Calculated properties

Zn on Hf's site near the interface of amorphous HfO2 on amorphous In3GaZn2O8, 1.7 Å into the amorphous HfO2 from interface 2, at a site bonded to 6 O by HSE06 (remark: one site in one model; a metastable level; not converged with the cell's size; this method missed its lab check; includes rebonding) → vertical trap level E_T − E_V(a-In3GaZn2O8) for charge -1 → -2 2.99 eV, structural relaxation energy after vertical charging, q = -1 to q = -2 1.61 eV, configuration coordinate displacement ΔQ for the -1/-2 transition 14.8 amu^½ Å